Calculated properties

formula & space group & case & method & remark & E_f [eV] \\
\hline
Mg2CdZn2O5 & C2 & neutral Zn vacancy, 30-atom cell, from the pure elements & hybrid DFT (HSE06) & doubtful: it includes the strain energy of another functional's geometry & 7.34 \\
orthorhombic In₅GaP₄Sb₂ & #21 & neutral Sb antisite on the P site (Sb_P), 24-atom cell, chemical potentials of the pure elements & r2SCAN+SOC & - & 0.46 \\
trigonal CaZnIn & #157 & neutral In monovacancy (V_In) (next to 6 Ca and 3 Zn), 27-atom cell, chemical potentials of the pure elements & DFT (r2SCAN) & - & 0.78 \\
Hf3ZrC3N & Cm & neutral N vacancy (next to 3 Hf and 3 Zr), 48-atom cell, from the pure elements & DFT (PBEsol) & doubtful: it relaxed to a cell whose proportions differ from the given one's by over 8% & 3.16 \\
CsK2CdF5 & Immm & neutral K-on-Cs antisite, 36-atom cell, from the pure elements & hybrid DFT (HSE06) & doubtful: it includes the strain energy of another functional's geometry & 0.16 \\
orthorhombic VMnIrNi & #47 & neutral Ni monovacancy (v_Ni), 32-atom cell, chemical potentials of the pure elements & r2SCAN+rVV10 & doubtful & 2.37 \\
monoclinic Pb₄CdSTe₄ & #12 & neutral Te antisite on the Pb site (Te_Pb) (next to 3 S and 3 Te), 30-atom cell, chemical potentials of the pure elements & DFT (PBEsol) & - & 1.67 \\
full-Heusler ZrRu₂Sn & - & neutral Ru antisite on the Sn site (Ru_Sn), 32-atom cell, chemical potentials of the pure elements & PET-OMAD-S (machine-learned potential) & - & 3.31 \\
monoclinic ZrTaSn₂Se₈ & #10 & neutral Sn monovacancy (V_Sn), 36-atom cell, chemical potentials of the pure elements & r2SCAN+D3(BJ) & doubtful: the cell, or its vacuum, may be too small for this result & 2.98 \\
Pd6AuSb2 & C2/m & neutral Sb vacancy, 36-atom cell, from the pure elements & hybrid DFT (HSE06) & doubtful: it includes the strain energy of another functional's geometry & 2.52 \\
monoclinic Rb₂TlInO₄ & #10 & neutral Rb monovacancy (V_Rb) (site 2 of 2), 32-atom cell, chemical potentials of the pure elements & DFT (PBEsol) & - & 2.84 \\
hexagonal SrNi₃Si₂ & #194 & neutral Ni antisite on the Si site (Ni_Si), 36-atom cell, chemical potentials of the pure elements & DFT (r2SCAN) & - & 2.19 \\